Relaxed structures from a DFT study of monolayer ZrS2 on a polar monolayer of α-In2Se3-type Al2Se3; 1×1 on 1×1 cells, the polar layer strained to fit

They can include metastable forms, forms that only their symmetry keeps from distorting, and reference structures, such as a clean host or a free molecule. Many lattices were held, and may come from another functional.

A free-standing sheet (2 Al and 3 Se atoms), relaxed in r2SCAN+rVV10:
5
Lattice="3.1841 -1.8383 0 3.1841 1.8383 0 0 0 21" pbc="T T F"
Se 0 0 7.361
Al 2.123 0 8.51
Se 2.123 0 10.808
Al 4.245 0 12.406
Se 0 0 13.636

A free-standing sheet (2 Al, 2 S, 3 Se and 1 Zr atoms), loosely relaxed in rev-vdW-DF2:
8
Lattice="3.1687 -1.8295 0 3.1687 1.8295 0 0 0 27" pbc="T T F"
Se 4.225 0 7.039
Al 0 0 8.228
Se 0 0 10.548
Al 2.112 0 12.15
Se 4.225 0 13.416
S 4.225 0 17.04
Zr 0 0 18.498
S 2.112 0 19.954

A free-standing sheet (2 Al, 2 S, 3 Se and 1 Zr atoms), loosely relaxed in rev-vdW-DF2:
8
Lattice="3.1687 -1.8295 0 3.1687 1.8295 0 0 0 27" pbc="T T F"
Se 4.225 0 7.297
Al 0 0 8.486
Se 0 0 10.806
Al 2.112 0 12.407
Se 4.225 0 13.673
S 2.112 0 16.834
Zr 4.225 0 18.294
S 0 0 19.75

A free-standing sheet (2 Al, 2 S, 3 Se and 1 Zr atoms), loosely relaxed in rev-vdW-DF2:
8
Lattice="3.1687 -1.8295 0 3.1687 1.8295 0 0 0 27" pbc="T T F"
Se 4.225 0 7.338
Al 0 0 8.527
Se 0 0 10.847
Al 2.112 0 12.448
Se 4.225 0 13.714
S 2.112 0 16.765
Zr 0 0 18.226
S 4.225 0 19.682

A free-standing sheet (2 Al, 2 S, 3 Se and 1 Zr atoms), loosely relaxed in rev-vdW-DF2:
8
Lattice="3.1687 -1.8295 0 3.1687 1.8295 0 0 0 27" pbc="T T F"
Se 4.225 0 7.312
Al 0 0 8.501
Se 0 0 10.821
Al 2.112 0 12.423
Se 4.225 0 13.689
S 0 0 16.808
Zr 4.225 0 18.269
S 2.112 0 19.724

A free-standing sheet (2 Al, 2 S, 3 Se and 1 Zr atoms), loosely relaxed in rev-vdW-DF2:
8
Lattice="3.1687 -1.8295 0 3.1687 1.8295 0 0 0 27" pbc="T T F"
Se 4.225 0 7.039
Al 0 0 8.228
Se 0 0 10.548
Al 2.112 0 12.15
Se 4.225 0 13.416
S 4.225 0 17.04
Zr 2.112 0 18.498
S 0 0 19.954

A free-standing sheet (2 Al, 2 S, 3 Se and 1 Zr atoms), relaxed in r2SCAN+rVV10:
8
Lattice="3.1841 -1.8383 0 3.1841 1.8383 0 0 0 27" pbc="T T F"
Se 4.245 0 7.366
Al 0 0 8.515
Se 0 0 10.813
Al 2.123 0 12.412
Se 4.245 0 13.644
S 0 0 16.793
Zr 2.123 0 18.237
S 4.245 0 19.679

A free-standing sheet (2 Al, 2 S, 3 Se and 1 Zr atoms), loosely relaxed in rev-vdW-DF2:
8
Lattice="3.1687 -1.8295 0 3.1687 1.8295 0 0 0 27" pbc="T T F"
Se 2.112 0 7.331
Al 0 0 8.615
Se 4.225 0 10.205
Al 4.225 0 12.536
Se 2.112 0 13.713
S 4.225 0 16.752
Zr 0 0 18.225
S 2.112 0 19.679

A free-standing sheet (2 Al, 2 S, 3 Se and 1 Zr atoms), loosely relaxed in rev-vdW-DF2:
8
Lattice="3.1687 -1.8295 0 3.1687 1.8295 0 0 0 27" pbc="T T F"
Se 2.112 0 7.032
Al 0 0 8.309
Se 4.225 0 9.903
Al 4.225 0 12.231
Se 2.112 0 13.413
S 2.112 0 17.036
Zr 4.225 0 18.502
S 0 0 19.957

A free-standing sheet (2 Al, 2 S, 3 Se and 1 Zr atoms), loosely relaxed in rev-vdW-DF2:
8
Lattice="3.1687 -1.8295 0 3.1687 1.8295 0 0 0 27" pbc="T T F"
Se 2.112 0 7.302
Al 0 0 8.587
Se 4.225 0 10.173
Al 4.225 0 12.507
Se 2.112 0 13.684
S 0 0 16.801
Zr 2.112 0 18.275
S 4.225 0 19.727

A free-standing sheet (2 Al, 2 S, 3 Se and 1 Zr atoms), loosely relaxed in rev-vdW-DF2:
8
Lattice="3.1687 -1.8295 0 3.1687 1.8295 0 0 0 27" pbc="T T F"
Se 2.112 0 7.032
Al 0 0 8.309
Se 4.225 0 9.903
Al 4.225 0 12.23
Se 2.112 0 13.413
S 2.112 0 17.036
Zr 0 0 18.503
S 4.225 0 19.957

A free-standing sheet (2 Al, 2 S, 3 Se and 1 Zr atoms), loosely relaxed in rev-vdW-DF2:
8
Lattice="3.1687 -1.8295 0 3.1687 1.8295 0 0 0 27" pbc="T T F"
Se 2.112 0 7.293
Al 0 0 8.578
Se 4.225 0 10.165
Al 4.225 0 12.498
Se 2.112 0 13.676
S 4.225 0 16.816
Zr 2.112 0 18.289
S 0 0 19.741

A free-standing sheet (2 Al, 2 S, 3 Se and 1 Zr atoms), relaxed in r2SCAN+rVV10:
8
Lattice="3.1841 -1.8383 0 3.1841 1.8383 0 0 0 27" pbc="T T F"
Se 2.123 0 7.363
Al 0 0 8.605
Se 4.245 0 10.195
Al 4.245 0 12.5
Se 2.123 0 13.641
S 0 0 16.786
Zr 4.245 0 18.237
S 2.123 0 19.678

A free-standing sheet (2 Al, 2 S, 3 Se and 1 Zr atoms), relaxed in rev-vdW-DF2:
8
Lattice="3.1687 -1.8295 0 3.1687 1.8295 0 0 0 27" pbc="T T F"
Se 4.225 0 7.345
Al 0 0 8.534
Se 0 0 10.854
Al 2.112 0 12.455
Se 4.225 0 13.72
S 0 0 16.754
Zr 2.112 0 18.215
S 4.225 0 19.671

A free-standing sheet (2 Al, 2 S, 3 Se and 1 Zr atoms), relaxed in rev-vdW-DF2:
8
Lattice="3.1687 -1.8295 0 3.1687 1.8295 0 0 0 27" pbc="T T F"
Se 2.112 0 7.336
Al 0 0 8.62
Se 4.225 0 10.208
Al 4.225 0 12.54
Se 2.112 0 13.718
S 0 0 16.746
Zr 4.225 0 18.217
S 2.112 0 19.671

A free-standing sheet (2 Al, 2 S, 3 Se and 1 Zr atoms), relaxed in optB86b-vdW:
8
Lattice="3.1647 -1.8271 0 3.1647 1.8271 0 0 0 27" pbc="T T F"
Se 4.22 0 7.336
Al 0 0 8.528
Se 0 0 10.848
Al 2.11 0 12.449
Se 4.22 0 13.716
S 0 0 16.76
Zr 2.11 0 18.223
S 4.22 0 19.681

A free-standing sheet (2 Al, 2 S, 3 Se and 1 Zr atoms), relaxed in optB86b-vdW:
8
Lattice="3.1647 -1.8271 0 3.1647 1.8271 0 0 0 27" pbc="T T F"
Se 2.11 0 7.329
Al 0 0 8.615
Se 4.22 0 10.202
Al 4.22 0 12.534
Se 2.11 0 13.715
S 0 0 16.75
Zr 4.22 0 18.224
S 2.11 0 19.68
